Formula	Space group	System	Functional	Result
thortveitite-type magnesium diarsenate	-	+1.6% strain along [100], no Poisson relaxation	HSE06@PBE	computed energy gap 5.07 eV
K2SnF6	P-3	-	optB88-vdW	volume 15.0 Å^3/atom
MgZnSe2	Fd-3m	-	AM05	volume 19.4 Å^3/atom
tetragonal B₂AsPO₈	I-4	-	MACE-MPA-0 (machine-learned potential)	elastic modulus C44 52.88 GPa